solid Hf(C11H19O2)4 (C11H19O2 has SMILES CC(C)C(=O)C=C([O-])CC(C)(C)C) (2 formula units per primitive cell of the C2/c molecular crystal) was studied in r2SCAN+rVV10//rev-vdW-DF2 (remark: the same calculation in rev-vdW-DF2 missed its lab check on differences between like compounds), where its vibrationless sublimation energy Δ_subE at 0 K equals 206.3 kJ mol⁻¹ and its Δ_subH at 298 K equals 204.1 kJ mol⁻¹.
Yb(C₅H₅)₃ (solid) (molecular solid, space group P212121, 4 formula units in the primitive cell) was studied in r2SCAN-D4//rev-vdW-DF2 (remark: the same calculation in rev-vdW-DF2 missed its lab check on differences between like compounds), where its vibrationless sublimation energy Δ_subE at 0 K equals 108.1 kJ mol⁻¹, its Δ_subH at 298 K equals 102.4 kJ mol⁻¹ and its D4 vdW part of the vibrationless sublimation energy equals 62.6 kJ mol⁻¹.
Within PBE0-D4//rev-vdW-DF2, Fe(C₅H₅)₂ (solid) (2 formula units per primitive cell of the P21/c molecular crystal) (remark: the same calculation in rev-vdW-DF2 missed its lab check on differences between like compounds) is found to have a vibrationless sublimation energy Δ_subE at 0 K of 70.8 kJ mol⁻¹, a Δ_subH at 298 K of 65.6 kJ mol⁻¹ and a D4 vdW part of the vibrationless sublimation energy of 78.7 kJ mol⁻¹.
Within r2SCAN+rVV10//rev-vdW-DF2, V(C₅H₅)₂ (solid) (2 formula units per primitive cell of the P21/c molecular crystal) (remark: the same calculation in rev-vdW-DF2 missed its lab check on differences between like compounds) is found to have a vibrationless sublimation energy Δ_subE at 0 K of 88.5 kJ mol⁻¹ and a Δ_subH at 298 K of 82.6 kJ mol⁻¹.
Within PBE0-D4//rev-vdW-DF2, solid Ta(tBu-amd)2(NtBu)F (molecular solid, space group P21/c, 4 f.u. per primitive cell, ordered approximation to the disordered crystal) (remark: the same calculation in rev-vdW-DF2 missed its lab check on differences between like compounds) is found to have a vibrationless sublimation energy Δ_subE at 0 K of 116.4 kJ mol⁻¹, a ΔH_sub(298 K) estimated as ΔE_static − 2RT of 111.4 kJ mol⁻¹ and a D4 vdW part of the vibrationless sublimation energy of 128.9 kJ mol⁻¹.
solid W(dmamp)2(NtBu)2 (2 formula units per primitive cell of the P1̄ molecular crystal) was studied in r2SCAN+rVV10//rev-vdW-DF2 (remark: the same calculation in rev-vdW-DF2 missed its lab check on differences between like compounds), where its vibrationless sublimation energy Δ_subE at 0 K equals 135.9 kJ mol⁻¹ and its Δ_subH at 298 K equals 132.2 kJ mol⁻¹.
Within PBE0-D4//rev-vdW-DF2, solid Ni(C14H23)2 (C14H23 has SMILES CC(C)c1cc(C(C)C)c(C(C)C)[cH-]1) (1 formula unit per primitive cell of the P1̄ molecular crystal) (remark: the same calculation in rev-vdW-DF2 missed its lab check on differences between like compounds) is found to have a vibrationless sublimation energy Δ_subE at 0 K of 116.4 kJ mol⁻¹, a Δ_subH at 298 K of 113.4 kJ mol⁻¹ and a D4 vdW part of the vibrationless sublimation energy of 147.4 kJ mol⁻¹.
Within r2SCAN-D4//rev-vdW-DF2, the sublimation Zn2(C10H12NO)2(Et)2(s) → Zn2(C10H12NO)2(Et)2(g) (C10H12NO has SMILES CC(C)N=c1cccccc1[O-]) (molecular crystal, space group P-1, 1 formula unit per primitive cell) (remark: the same calculation in rev-vdW-DF2 missed its lab check on differences between like compounds) is found to have a vibrationless sublimation energy Δ_subE at 0 K of 170.4 kJ mol⁻¹, a ΔH_sub(298 K) estimated as ΔE_static − 2RT of 165.4 kJ mol⁻¹ and a D4 vdW part of the vibrationless sublimation energy of 107.8 kJ mol⁻¹.
Within PBE0-D4//rev-vdW-DF2, solid Zr(C5Me5)(iPr-famd)Cl2 (molecular crystal, space group P212121, 4 formula units per primitive cell, an ordered model of a disordered crystal) (remark: the same calculation in rev-vdW-DF2 missed its lab check on differences between like compounds) is found to have a vibrationless sublimation energy Δ_subE at 0 K of 113.9 kJ mol⁻¹, a ΔH_sub(298 K) estimated as ΔE_static − 2RT of 108.9 kJ mol⁻¹ and a D4 vdW part of the vibrationless sublimation energy of 112.7 kJ mol⁻¹.
Within r2SCAN+rVV10//rev-vdW-DF2, solid Ni(C10H20N3S2)2 (C10H20N3S2 has SMILES CCN(CC)C(=S)N=C([S-])N(CC)CC) (molecular crystal, space group P-1, 2 formula units per primitive cell) (remark: the same calculation in rev-vdW-DF2 missed its lab check on differences between like compounds) is found to have a vibrationless sublimation energy Δ_subE at 0 K of 224.4 kJ mol⁻¹ and a Δ_subH at 298 K of 221.2 kJ mol⁻¹.
Within rev-vdW-DF2, the sublimation Zn2(C6H12NS2)4(s) → Zn2(C6H12NS2)4(g) (C6H12NS2 has SMILES CCN(C(=S)[S-])C(C)C) (2 formula units per primitive cell of the P21/c molecular crystal) (remark: this method missed its lab check on differences between like compounds; this functional's sublimation energies depend on the pseudopotentials) is found to have a vibrationless sublimation energy Δ_subE at 0 K of 256.7 kJ mol⁻¹, a Δ_subH at 298 K of 255.0 kJ mol⁻¹, an intermolecular cohesive energy (molecules fixed in their crystal conformation) of 281.1 kJ mol⁻¹ and a monomer relaxation energy E(optimized) − E(crystal geometry) of -24.4 kJ mol⁻¹.
Within rev-vdW-DF2, solid Mg(C8H21N2Si)2 (C8H21N2Si has SMILES CN(C)CCC[N-][Si](C)(C)C) (molecular crystal, space group P-1, 4 formula units per primitive cell) (remark: this method missed its lab check on differences between like compounds; this functional's sublimation energies depend on the pseudopotentials) is found to have a vibrationless sublimation energy Δ_subE at 0 K of 126.9 kJ mol⁻¹, a ΔH_sub(298 K) estimated as ΔE_static − 2RT of 121.9 kJ mol⁻¹, an intermolecular cohesive energy (molecules fixed in their crystal conformation) of 133.9 kJ mol⁻¹ and a monomer relaxation energy E(optimized) − E(crystal geometry) of -7.0 kJ mol⁻¹.
the sublimation 1/2 Ti2(C6H15NSi)2(NMe2)4(s) → TiC10H27N3Si(g) (C6H15NSi has SMILES CC(C)(C)[Si](C)(C)[N-2]) (2 formula units per primitive cell of the P21/c molecular crystal) was studied in PBE0-D4//rev-vdW-DF2 (remark: the same calculation in rev-vdW-DF2 missed its lab check on differences between like compounds), where its vibrationless sublimation energy Δ_subE at 0 K equals 283.3 kJ mol⁻¹ and its Δ_subH at 298 K equals 279.3 kJ mol⁻¹.
solid Hf(C5Me5)(CH6B)3 (CH6B has SMILES [BH3-]C) (molecular crystal, space group P43, 4 formula units per primitive cell, hypothetical packing copied from the Zr analogue) was studied in r2SCAN-D4//rev-vdW-DF2 (remark: the same calculation in rev-vdW-DF2 missed its lab check on differences between like compounds), where its vibrationless sublimation energy Δ_subE at 0 K equals 96.2 kJ mol⁻¹, its ΔH_sub(298 K) estimated as ΔE_static − 2RT equals 91.2 kJ mol⁻¹ and its D4 vdW part of the vibrationless sublimation energy equals 66.2 kJ mol⁻¹.
Within PBE0-D4//rev-vdW-DF2, the sublimation 1/2 Al2(C3H7S)6(s) → AlC9H21S3(g) (C3H7S has SMILES CC(C)[S-]) (molecular crystal, space group P-1, 1 formula unit per primitive cell, an ordered model of a disordered crystal) (remark: the same calculation in rev-vdW-DF2 missed its lab check on differences between like compounds) is found to have a vibrationless sublimation energy Δ_subE at 0 K of 171.3 kJ mol⁻¹ and a ΔH_sub(298 K) estimated as ΔE_static − 2RT of 166.3 kJ mol⁻¹.
solid Cr(acac)3 (molecular crystal, space group P21/c, 4 formula units per primitive cell) was studied in r2SCAN-D4//rev-vdW-DF2 (remark: the same calculation in rev-vdW-DF2 missed its lab check on differences between like compounds), where its vibrationless sublimation energy Δ_subE at 0 K equals 136.0 kJ mol⁻¹, its Δ_subH at 298 K equals 131.0 kJ mol⁻¹ and its D4 vdW part of the vibrationless sublimation energy equals 82.2 kJ mol⁻¹.
solid Hf(C5H4SiMe3)(C7H7) (C5H4SiMe3 has SMILES C[Si](C)(C)c1cc[cH-]c1, C7H7 has SMILES C1=CC=C[CH-]C=C1) (hypothetical molecular crystal built by substitution into the Zr analogue's structure, P21/c, 4 f.u. per primitive cell) was studied in r2SCAN-D4//rev-vdW-DF2 (remark: the same calculation in rev-vdW-DF2 missed its lab check on differences between like compounds), where its vibrationless sublimation energy Δ_subE at 0 K equals 103.3 kJ mol⁻¹, its Δ_subH at 298 K equals 97.7 kJ mol⁻¹ and its D4 vdW part of the vibrationless sublimation energy equals 65.3 kJ mol⁻¹.
solid Ga(py)I3 (2 formula units per primitive cell of the P1̄ molecular crystal) was studied in r2SCAN+rVV10//rev-vdW-DF2 (remark: the same calculation in rev-vdW-DF2 missed its lab check on differences between like compounds), where its vibrationless sublimation energy Δ_subE at 0 K equals 118.9 kJ mol⁻¹ and its Δ_subH at 298 K equals 113.7 kJ mol⁻¹.
solid Hf(C4H9Se)2(C5H5)2 (C4H9Se has SMILES CC(C)(C)[Se-]) (molecular crystal, space group P41212, 4 formula units per primitive cell, hypothetical packing copied from the Zr analogue) was studied in PBE0-D4//rev-vdW-DF2 (remark: the same calculation in rev-vdW-DF2 missed its lab check on differences between like compounds), where its vibrationless sublimation energy Δ_subE at 0 K equals 123.4 kJ mol⁻¹, its Δ_subH at 298 K equals 117.8 kJ mol⁻¹ and its D4 vdW part of the vibrationless sublimation energy equals 122.4 kJ mol⁻¹.
the sublimation Al2(C5H9O2)2(C4H9)4(s) → Al2(C5H9O2)2(C4H9)4(g) (C5H9O2 has SMILES [O-]CC1CCCO1, C4H9 has SMILES [CH2-]C(C)C) (1 formula unit per primitive cell of the P1̄ molecular crystal) was studied in r2SCAN+rVV10//rev-vdW-DF2 (remark: the same calculation in rev-vdW-DF2 missed its lab check on differences between like compounds), where its vibrationless sublimation energy Δ_subE at 0 K equals 189.2 kJ mol⁻¹ and its ΔH_sub(298 K) estimated as ΔE_static − 2RT equals 184.2 kJ mol⁻¹.
Within r2SCAN+rVV10//rev-vdW-DF2, solid Zn(C11H25NPSe)2 (C11H25NPSe has SMILES CC(C)N=P([Se-])(C(C)(C)C)C(C)(C)C) (molecular crystal, space group P21) (remark: the same calculation in rev-vdW-DF2 missed its lab check on differences between like compounds) is found to have a vibrationless sublimation energy Δ_subE at 0 K of 153.9 kJ mol⁻¹ and a Δ_subH at 298 K of 151.7 kJ mol⁻¹.
Within r2SCAN-D4//rev-vdW-DF2, solid C2H8ClNOSi (SMILES C[N+]1(C)O[SiH2-]1Cl) (2 formula units per primitive cell of the P1̄ molecular crystal) (remark: the same calculation in rev-vdW-DF2 missed its lab check on differences between like compounds; the molecule's bonding changes as it leaves the crystal) is found to have a vibrationless sublimation energy Δ_subE at 0 K of 63.4 kJ mol⁻¹, a Δ_subH at 298 K of 57.8 kJ mol⁻¹ and a D4 vdW part of the vibrationless sublimation energy of 31.0 kJ mol⁻¹.
solid Zr(C9H18NO)3(NMe2) (C9H18NO has SMILES CC(C)(C)N=C([O-])C(C)(C)C) (molecular solid, space group P21/c, 4 f.u. per primitive cell, ordered approximation to the disordered crystal) was studied in rev-vdW-DF2 (remark: this method missed its lab check on differences between like compounds; this functional's sublimation energies depend on the pseudopotentials), where its vibrationless sublimation energy Δ_subE at 0 K equals 157.9 kJ mol⁻¹, its ΔH_sub(298 K) estimated as ΔE_static − 2RT equals 152.9 kJ mol⁻¹, its intermolecular cohesive energy (molecules fixed in their crystal conformation) equals 170.2 kJ mol⁻¹ and its monomer relaxation energy E(optimized) − E(crystal geometry) equals -12.3 kJ mol⁻¹.
Within r2SCAN+rVV10//rev-vdW-DF2, solid C5H10Ge (SMILES C#[C][Ge]([CH3])([CH3])[CH3]) (molecular crystal, space group P21, 6 formula units per primitive cell, hypothetical packing copied from the Si analogue) (remark: the same calculation in rev-vdW-DF2 missed its lab check on differences between like compounds) is found to have a vibrationless sublimation energy Δ_subE at 0 K of 55.0 kJ mol⁻¹ and a ΔH_sub(298 K) estimated as ΔE_static − 2RT of 50.0 kJ mol⁻¹.
solid W(C12H10N3)2(NtBu)2 (C12H10N3 has SMILES c1ccc(N=N[N-]c2ccccc2)cc1) (2 formula units per primitive cell of the P1̄ molecular crystal) was studied in r2SCAN+rVV10//rev-vdW-DF2 (remark: the same calculation in rev-vdW-DF2 missed its lab check on differences between like compounds), where its vibrationless sublimation energy Δ_subE at 0 K equals 188.8 kJ mol⁻¹ and its ΔH_sub(298 K) estimated as ΔE_static − 2RT equals 183.8 kJ mol⁻¹.
Within rev-vdW-DF2, W(C₆H₆)(CO)₃ (solid) (2 formula units per primitive cell of the P21/m molecular crystal) (remark: this method missed its lab check on differences between like compounds; this functional's sublimation energies depend on the pseudopotentials) is found to have a vibrationless sublimation energy Δ_subE at 0 K of 112.4 kJ mol⁻¹, a Δ_subH at 298 K of 105.3 kJ mol⁻¹, an intermolecular cohesive energy (molecules fixed in their crystal conformation) of 116.7 kJ mol⁻¹ and a monomer relaxation energy E(optimized) − E(crystal geometry) of -4.3 kJ mol⁻¹.
solid Ti(C15H28N3)(NMe2)3 (C15H28N3 has SMILES CN(C)C(=NC1CCCCC1)[N-]C1CCCCC1) (4 formula units per primitive cell of the P21/c molecular crystal) was studied in r2SCAN+rVV10//rev-vdW-DF2 (remark: the same calculation in rev-vdW-DF2 missed its lab check on differences between like compounds), where its vibrationless sublimation energy Δ_subE at 0 K equals 149.1 kJ mol⁻¹ and its Δ_subH at 298 K equals 145.5 kJ mol⁻¹.
Within r2SCAN-D4//rev-vdW-DF2, solid Ni(C12H28NP2Se)2 (C12H28NP2Se has SMILES CC(C)P(N=P([Se-])(C(C)C)C(C)C)C(C)C) (2 formula units per primitive cell of the P21/c molecular crystal) (remark: the same calculation in rev-vdW-DF2 missed its lab check on differences between like compounds) is found to have a vibrationless sublimation energy Δ_subE at 0 K of 173.5 kJ mol⁻¹, a Δ_subH at 298 K of 170.8 kJ mol⁻¹ and a D4 vdW part of the vibrationless sublimation energy of 125.7 kJ mol⁻¹.
solid In(C9H19N2)2Cl (C9H19N2 has SMILES CCC(=NC(C)C)[N-]C(C)C) (hypothetical molecular crystal built by substitution into the Al analogue's structure, C2/c, 2 f.u. per primitive cell) was studied in PBE0-D4//rev-vdW-DF2 (remark: the same calculation in rev-vdW-DF2 missed its lab check on differences between like compounds), where its vibrationless sublimation energy Δ_subE at 0 K equals 111.6 kJ mol⁻¹, its ΔH_sub(298 K) estimated as ΔE_static − 2RT equals 106.7 kJ mol⁻¹ and its D4 vdW part of the vibrationless sublimation energy equals 125.2 kJ mol⁻¹.
Within r2SCAN+rVV10//rev-vdW-DF2, solid Al(C14H22N5)(Me)2 (C14H22N5 has SMILES Cc1cc(C)n(CC[N-]CCn2nc(C)cc2C)n1) (4 formula units per primitive cell of the P21/c molecular crystal) (remark: the same calculation in rev-vdW-DF2 missed its lab check on differences between like compounds) is found to have a vibrationless sublimation energy Δ_subE at 0 K of 151.7 kJ mol⁻¹ and a ΔH_sub(298 K) estimated as ΔE_static − 2RT of 146.8 kJ mol⁻¹.
Within PBE0-D4//rev-vdW-DF2, the sublimation Ga3(C6H14Sb)3(Me)6(s) → Ga3(C6H14Sb)3(Me)6(g) (C6H14Sb has SMILES C[CH](C)[Sb-][CH](C)C) (4 formula units per primitive cell of the P21/c molecular crystal) (remark: the same calculation in rev-vdW-DF2 missed its lab check on differences between like compounds) is found to have a vibrationless sublimation energy Δ_subE at 0 K of 141.9 kJ mol⁻¹, a ΔH_sub(298 K) estimated as ΔE_static − 2RT of 136.9 kJ mol⁻¹ and a D4 vdW part of the vibrationless sublimation energy of 164.6 kJ mol⁻¹.
Within rev-vdW-DF2, Co₃(CO)₉Se (solid) (2 formula units per primitive cell of the P1̄ molecular crystal) (remark: this method missed its lab check on differences between like compounds; this functional's sublimation energies depend on the pseudopotentials) is found to have a vibrationless sublimation energy Δ_subE at 0 K of 99.3 kJ mol⁻¹, a ΔH_sub(298 K) estimated as ΔE_static − 2RT of 94.3 kJ mol⁻¹, an intermolecular cohesive energy (molecules fixed in their crystal conformation) of 102.0 kJ mol⁻¹ and a monomer relaxation energy E(optimized) − E(crystal geometry) of -2.7 kJ mol⁻¹.